Calculated properties

r²SCAN gives the (101) face of tetragonal hafnium nickel silicide (HfNi14Si) in #123 (remark: on the HfNi7 side of (101), with the saddle 0.65 eV below the gas) a r2SCAN E_act for surface dissociation of NH3 (gas-phase initial state) of 0.00 eV. r²SCAN predicts that the (101) face of orthorhombic Sr-Cu-In compound SrCuIn in #62 (remark: on (101), N next to Sr, H to Cu and Sr) has a r2SCAN E_act for surface dissociation of NH3 (gas-phase initial state) of 0.17 eV, a r2SCAN activation energy for dissociation of adsorbed NH3 of 0.88 eV, an ETS for NH3 dissociation in r2SCAN of 0.17 eV and a final-state energy for NH3 dissociation onto adjacent sites (r2SCAN) of -1.27 eV. r²SCAN predicts that the (112) face of tetragonal lithium gallium aluminum germanide (Li2GaAlGe2) in #115 (remark: on (112), with the saddle 0.15 eV below the gas) has a r2SCAN E_act for surface dissociation of NH3 (gas-phase initial state) of 0.00 eV. r²SCAN gives the (30-1) face of monoclinic Sc2Nb2N5H in #5 (remark: on (30−1), with the saddle 0.46 eV below the gas) a r2SCAN E_act for surface dissociation of NH3 (gas-phase initial state) of 0.00 eV. r²SCAN predicts that the (112) face of orthorhombic LaCo2AsN in #63 (remark: on (112), with the saddle 0.04 eV below the gas) has a r2SCAN E_act for surface dissociation of NH3 (gas-phase initial state) of 0.00 eV. r²SCAN predicts that the (10-1) surface of Fe3Al3Si2 in P1 (remark: on the first side of (10−1), with the saddle 0.38 eV below the gas) has a r2SCAN E_act for surface dissociation of NH3 (gas-phase initial state) of 0.00 eV. r²SCAN predicts that the (001) face of tetragonal strontium zinc oxide (Sr4Zn2O) in #129 (remark: on the SrO side of (001), with the saddle 0.40 eV below the gas) has a r2SCAN E_act for surface dissociation of NH3 (gas-phase initial state) of 0.00 eV. r²SCAN gives the (11-20) face of rhombohedral TiMnNi4Cu3Al5 in #160 (remark: on (11−20), with the saddle 0.51 eV below the gas) a r2SCAN E_act for surface dissociation of NH3 (gas-phase initial state) of 0.00 eV. r²SCAN gives the (001) surface of Ba4Ge3Bi in Amm2 (remark: on the first side of (001), N next to Ba, H to Ba and Ge) a r2SCAN E_act for surface dissociation of NH3 (gas-phase initial state) of 0.19 eV, a r2SCAN activation energy for dissociation of adsorbed NH3 of 0.79 eV, an ETS for NH3 dissociation in r2SCAN of 0.19 eV and a final-state energy for NH3 dissociation onto adjacent sites (r2SCAN) of -0.99 eV. r²SCAN gives the (131) face of orthorhombic iron aluminum silicide (Fe3AlSi5) in #35 (remark: on the Si side of (131), next to Si) a r2SCAN E_act for surface dissociation of NH3 (gas-phase initial state) of 0.08 eV, a r2SCAN activation energy for dissociation of adsorbed NH3 of 0.94 eV, an ETS for NH3 dissociation in r2SCAN of 0.08 eV and a final-state energy for NH3 dissociation onto adjacent sites (r2SCAN) of -0.96 eV. r²SCAN gives the (201) face of orthorhombic niobium carbide (Nb4C3) in #65 (remark: on (201), next to Nb) a r2SCAN E_act for surface dissociation of NH3 (gas-phase initial state) of 0.04 eV, a r2SCAN activation energy for dissociation of adsorbed NH3 of 0.99 eV, an ETS for NH3 dissociation in r2SCAN of 0.04 eV and a final-state energy for NH3 dissociation onto adjacent sites (r2SCAN) of -1.56 eV. r²SCAN gives the (112) face of CuAu-I GaAlAs2 (remark: on (112), with the saddle 0.44 eV below the gas) a r2SCAN E_act for surface dissociation of NH3 (gas-phase initial state) of 0.00 eV.